{"formula": "TaNb2WSe8", "sg": "Pmm2", "case": "neutral O interstitial, 24-atom cell, from the pure elements", "xc": "N12", "remark": "doubtful: it includes the strain energy of another functional's geometry", "defect formation energy [eV]": -1.17}
{"formula": "YRhAu2 (100)", "sg": "I4/mmm, #139", "case": "4.0 Å film", "xc": "HSE06", "computed band gap [eV]": 0.00}
{"formula": "Ca2O2Cl3 (010)", "sg": "C2/m, #12", "case": "10.0 Å film", "xc": "HSE06", "remark": "doubtful: it includes the strain energy of another functional's geometry", "surface energy [J/m²]": 0.37}
{"formula": "β-GaS", "sg": "P63/mmc, #194", "case": "Si on the S site (Si(S)), 1 in 16", "xc": "HSE06+D3(BJ)", "computed gap between filled and empty levels [eV]": 0.872}
{"formula": "SnPt3S4Se4", "sg": "Cm, #8", "case": "isolated sheet, 1 layer", "xc": "HSE12+SOC", "computed smallest direct gap [eV]": 2.158}
{"formula": "Ta3V8Au", "sg": "P3m1, #156", "case": "neutral vacant Ta site (Va(Ta)) (next to 4 Ta and 12 V), 36-atom cell", "xc": "OFR2", "density of states within about 0.4 eV of the Fermi level [states/eV per atom]": 1.147}
{"formula": "CsKSiH6", "sg": "F-43m, #216", "case": "neutral vacant Cs site (Va(Cs)), 72-atom cell", "xc": "r2SCAN+D3(BJ)-ATM", "remark": "doubtful", "net spin moment of the cell [μB]": 0.250, "largest spin moment on one atom [μB]": 0.008}
{"formula": "D03 Cu3Al", "case": "Ti on the Al site (Ti(Al)), 1 in 8", "xc": "r2SCAN", "lattice constant a [Å]": 5.795, "mean distance from the doped site to its 8 nearest neighbours [Å]": 2.557, "change in volume per atom [%]": 0.666}